Computed values

With r²SCAN+U, we obtain for Co$_{3}$Fe$_{8}$O$_{14}$(OH)$_{2}$ (space group Cm) a B$_{0}$ of 149 GPa. Calculations on CuIn$_{2}$Si$_{2}$N$_{5}$ (space group P2$_{1}$) with r²SCAN+rVV10 yield a net magnetization of 0.00 μB/atom. Calculations on LiCrTc$_{2}$O$_{6}$ (space group R3) with the RPA on the spins' coupling (on r²SCAN+U's orbitals) yield a RPA energy difference ΔE = E(AFM) − E(FM) of -125 meV per magnetic atom. Calculations on AlTi$_{3}$S$_{6}$ (space group P-1) with r²SCAN yield a B$_{0}$ of 73 GPa.